The band of the torsion of OH bonded to Hf (the lower in wavenumber of 2 such; one mode per cell) at the reacting site before the step O-Hf(C5H5)(OH)2* + H2O → O-Hf(OH)3* + CpH (earlier: HfCp(NMe2)3 binds at O-H and loses NMe2 as HNMe2, then H2O replaces the grafted group's NMe2 with OH, releasing HNMe2 (twice)) on Q³ α-cristobalite SiO2(101) surface (4.9 SiOH nm⁻²) (simulation cell of 1.6 nm²) was studied in PBEsol (remark: not checked against measurements; less sure, as it couples to atoms that were held; rough, from few k-points), where its sum of the two in-plane components of the infrared intensity per cell equals 28 km/mol.